When LaNiIrSn₂ in P4/nmm, No. 129 is calculated with DFT-r2SCAN, the average Bader volume per La atom is 21.9 Å³, the average Bader volume per Ni atom is 17.0 Å³, the average Bader volume per Ir atom is 23.1 Å³ and the average Bader volume per Sn atom is 21.0 Å³.